DFT results

With DFT-HSE06, we obtain for SnZn$_{2}$Y$_{4}$SiN$_{8}$ (space group Cm) (remark: doubtful: it includes the strain energy of another functional's geometry) an excess enthalpy over a mechanical mixture of Pm Y$_{2}$ZnSnN$_{4}$ and Pm Y$_{2}$ZnSiN$_{4}$ of -6.660 meV/atom.